Calculated properties

Task: estimate the r2SCAN+rVV10 result for Rh2Ge3Te3 (R-3).
Answer: ρ_calc 7.45 g/cm3, formation energy with respect to competing phases -8 meV per atom and atomisation energy per atom 4.34 eV atom⁻¹

Q: What does DFT-r2SCAN give for Fr2PoO3 (No. 14)?
A: The bulk modulus B is 19 GPa, the modulus of elasticity in shear is 8 GPa and the Young's modulus (Y) is 22 GPa.

Q: What does DFT-HSE06 give for SrMnInH6 (No. 216)?
A: The calculated bandgap energy is 1.86 eV.

Q: What does DFT-r2SCAN give for LuSiB3O8 (P21/c) (remark: with a line 99% as strong at 967 cm⁻¹)?
A: The strongest IR peak position (770–1250 cm⁻¹) is 854 cm^-1.

Task: estimate the a learned potential, at 300 K with vibrations, on a structure that the potential relaxed and DFT didn't result for Mg2Pd5CdPb2 (No. 160).
Answer: volume at 300 K from a machine-learned potential including vibrational effects 17.23 Å³/atom

Q: What does DFT-r2SCAN give for Hf2Zr3Ir3N (No. 123)?
A: The net magnetization is 0.00 μB per atom.

Q: What does DFT-r2SCAN give for AgBaTeF (P4/nmm)?
A: The net magnetization is 0.00 μB per atom.

Task: estimate the DFT-r2SCAN result for CaPbBr4 (No. 18).
Answer: largest principal effective mass of holes 3.80 m0, separation ΔE between the top valence band and the next lower band at the hole band edge 0.50 eV, minimum interband spacing to the next-higher band over near-edge electron states 0.00 eV, minimum splitting between the top two valence bands near the VBM 0.30 eV, larger of mean m_e* and mean m_h* at the r²SCAN level 2.14 m0 and ⟨m*⟩(heavier carrier)/⟨m*⟩(lighter carrier) in r2SCAN 1.60